DFT results

crystal; system; theory; Hirshfeld charge of the molybdenum atom [e]; minimum Hirshfeld fragment charge of one carbonyl ligand [e]; maximum Hirshfeld ligand charge q_max(CO) [e]; net Hirshfeld charge of the pyridine ligand [e]
gaseous Mo(CO)4(py); name: tetracarbonyl(pyridine)molybdenum; ωB97X-D3(BJ); 0.27; -0.18; -0.09; 0.23